DFT results

Q: What does r²SCAN give for the Al–vacancy complex (AlHf–VO) in HZO (space group Pc) (ordered alloy, lowest-energy configuration for each charge state) (remark: not checked against measurements)?
A: The relaxation volume in charge state -1 with the Fermi level at the valence band maximum is -5.9 Å³, the relaxation volume (charge state -1, electron reservoir at the CBM) is -8.0 Å³, the linear strain dependence of the formation energy under in-plane biaxial tension on (001), defect charge -1, Fermi level pinned at the valence band edge is 70 meV/% and the slope of defect formation energy vs. tensile strain, uniaxial stress along [100], charge -1, Fermi level at the valence band edge is 24 meV/%.

Task: estimate the r²SCAN result for interstitial F next to interstitial O in zinc-blende SiGe (space group F-43m) (an ordered alloy, in its lowest form at each charge) (remark: not checked against measurements).
Answer: relaxation volume in charge state +1 with the Fermi level at the valence band maximum 23.3 Å³, relaxation volume (charge state +1, electron reservoir at the CBM) 20.4 Å³, min. slope of formation energy vs. (001) biaxial tensile strain across orientational variants of the defect, q = +1, EF = VBM -166 meV/%, (dE_f/dε_∥)_max over orientations, (001) biaxial strain, tension positive, q = +1, EF = E_VBM -146 meV/%, minimum ∂E_form/∂ε over orientations, uniaxial tension along [110] with lateral relaxation, charge state +1, Fermi level at Ev -120 meV/% and max. dE_f/dε over orientations (uniaxial stress ∥ [110], tensile ε > 0, q = +1, EF = E_VBM) -21 meV/%

Q: What does RPBE give for substitutional F on the N site (FN) in titanium nitride (remark: not checked against measurements)?
A: The V_rel is 5.5 Å³, the rate of change of formation energy with (001) in-plane biaxial tensile strain is -138 meV/% and the strain coefficient of the formation energy for uniaxial stress along [100], tension positive is -56 meV/%.

Q: What does HSE give for substitutional Mn on the Zr site (MnZr) in monoclinic zirconia (ground-state structure at each charge state q) (remark: not checked against measurements)?
A: The relaxation volume in charge state -1 with the Fermi level at the valence band maximum is -0.9 Å³ and the relaxation volume (charge state -1, electron reservoir at the CBM) is -0.3 Å³.

Q: What does HSEsol give for the B–vacancy complex (BMg–VMg) in magnesium oxide (ground-state structure at each charge state q) (remark: not checked against measurements)?
A: The V_rel (q = 0) is 0.8 Å³.

Task: estimate the r²SCAN result for an Al-site vacancy (VAl) in rhodium aluminide (space group Pm-3m).
Answer: defect relaxation volume (108-site supercell) -6.2 Å³

Q: What does r²SCAN give for W on Al's site in alpha-Al2O3 (space group R-3c) (in its lowest form at each charge) (remark: not checked against measurements)?
A: The V_rel (q = 0) is 9.8 Å³.

Task: estimate the HSE result for the H–O complex (H(i)–O(i)) in m-hafnium oxide (ground-state structure at each charge state q) (remark: not checked against measurements).
Answer: relaxation volume in charge state +1 with the Fermi level at the valence band maximum 3.5 Å³, relaxation volume (charge state +1, electron reservoir at the CBM) 3.6 Å³, linear strain dependence of the formation energy under in-plane biaxial tension on (001), defect charge +1, Fermi level pinned at the valence band edge -50 meV/% and slope of defect formation energy vs. tensile strain, uniaxial stress along [100], charge +1, Fermi level at the valence band edge 25 meV/%

Q: What does DD-r²SCAN give for the As–N complex (AsC–NC) in diamond (carbon) (ground-state structure at each charge state q)?
A: The relaxation volume in charge state +1 with the Fermi level at the valence band maximum is 12.4 Å³, the relaxation volume (charge state +1, electron reservoir at the CBM) is 13.2 Å³, the min. slope of formation energy vs. (001) biaxial tensile strain across orientational variants of the defect, q = +1, EF = VBM is -692 meV/%, the (dE_f/dε_∥)_max over orientations, (001) biaxial strain, tension positive, q = +1, EF = E_VBM is -554 meV/%, the minimum ∂E_form/∂ε over orientations, uniaxial tension along [110] with lateral relaxation, charge state +1, Fermi level at Ev is -438 meV/% and the max. dE_f/dε over orientations (uniaxial stress ∥ [110], tensile ε > 0, q = +1, EF = E_VBM) is -247 meV/%.

Task: estimate the r²SCAN (VASP) result for Sc on Au's site at the intrinsic stacking fault on (111) in Au (space group Fm-3m).
Answer: ΔV_rel at a site remote from the fault plane 2.0 Å³

Q: What does HSE give for Ti at an interstitial site (Ti(i)) in germanium (ground-state structure at each charge state q)?
A: The relaxation volume in charge state +2 with the Fermi level at the valence band maximum is 16.5 Å³, the relaxation volume (charge state +2, electron reservoir at the CBM) is 32.7 Å³, the linear strain dependence of the formation energy under in-plane biaxial tension on (001), defect charge +2, Fermi level pinned at the valence band edge is -97 meV/%, the minimum ∂E_form/∂ε over orientations, uniaxial tension along [110] with lateral relaxation, charge state +2, Fermi level at Ev is -49 meV/% and the max. dE_f/dε over orientations (uniaxial stress ∥ [110], tensile ε > 0, q = +2, EF = E_VBM) is -45 meV/%.

Task: estimate the r²SCAN result for antisite Ni on the Al sublattice (NiAl) in Al3Ni5 (space group Cmmm) (the 4j Al site, with the a axis shorter than b).
Answer: defect relaxation volume (192-site supercell) -2.9 Å³, shortest defect–Ni distance 2.47 Å, off-center displacement of the Ni defect atom 0.13 Å and net atomic charge of the Ni defect atom from Bader analysis -0.21 e

Task: estimate the r²SCAN result for substitutional Al on the Si site (AlSi) in titanium monosilicide (space group Pnma).
Answer: defect relaxation volume (192-site supercell) 4.0 Å³, shortest defect–Si distance 2.42 Å and net atomic charge of the Al defect atom from Bader analysis 0.29 e

Q: What does HSE give for substitutional Mn on the Zn site (MnZn) in zinc oxide (ground-state structure at each charge state q) (remark: not checked against measurements)?
A: The V_rel (q = 0) is 2.8 Å³, the strain derivative of the formation energy in charge state 0 under tensile biaxial strain in the (001) plane is -30 meV/% and the dE_f/dε (uniaxial stress ∥ [100], tensile ε > 0, q = 0) is -8 meV/%.

Task: estimate the r²SCAN (VASP) result for Os on Al's site at the intrinsic stacking fault on (111) in Al (space group Fm-3m).
Answer: ΔV_rel at a site remote from the fault plane -7.5 Å³

Q: What does HSE give for an As-site vacancy (VAs) in CuAu-I ordered GaInAs2 (ordered alloy, lowest-energy configuration for each charge state) (remark: not checked against measurements)?
A: The relaxation volume in charge state +1 with the Fermi level at the valence band maximum is -8.0 Å³, the relaxation volume (charge state +1, electron reservoir at the CBM) is 8.7 Å³, the linear strain dependence of the formation energy under in-plane biaxial tension on (001), defect charge +1, Fermi level pinned at the valence band edge is 31 meV/%, the min ∂E_form/∂ε for uniaxial stress along tetragonal [100], tension positive, minimum taken over orientations, charge state q = +1, εF = VBM is -57 meV/% and the formation energy change per unit tensile strain under uniaxial stress along [100] (tetragonal axes), highest value over orientations, q = +1, EF at the valence band maximum is 87 meV/%.